DFT results

formula & space group & theory & electrons per atom (filled shells, Sc 3d) & band centre from the Fermi level (filled shells, Sc 3d) [eV] & electrons per atom (filled shells, Fe 3d) & band centre from the Fermi level (filled shells, Fe 3d) [eV] & electrons per atom (filled shells, Si 3p) & band centre from the Fermi level (filled shells, Si 3p) [eV] \\
\hline
Sc2Fe3Si & R-3m & r²SCAN & 2.0 & -1.85 & 6.8 & -2.33 & 3.3 & -3.68 \\